Calculated properties

Calculations on tetragonal TaRb2Cl6 in No. 139 with HSE06 yield a calculated band gap of 1.4 eV.

Calculations on rhombohedral AgPt2Sc4 in No. 166 with r2SCAN yield a states at the Fermi level of 0.72 per eV per atom.

With r2SCAN+rVV10, we obtain for monoclinic ZnAg4Cl6 in No. 9 a volume of 23 Å³/atom.

With r2SCAN+rVV10, we obtain for monoclinic PdTeO3 in No. 11 a calculated band gap of 0.8 eV.

With r2SCAN, we obtain for hexagonal InHf4C2S in No. 187 an energy of formation of -1.2 eV/atom.

Calculations on trigonal Ta3HfC2 in No. 164 with r2SCAN yield a states at Fermi level with spin-orbit coupling of 0.38 per eV per atom and a cohesive energy with spin-orbit coupling of 8.00 eV/atom.

With r2SCAN+rVV10, we obtain for monoclinic Gd3CsCCl6 in No. 12 a calculated least direct gap of 0.71 eV.

With r2SCAN+U, we obtain for tetragonal UTl3F8 in No. 139 a mean Bader charge (Tl) of 0.92 e, a mean Bader charge (U) of 3.18 e and a mean Bader charge (F) of -0.74 e.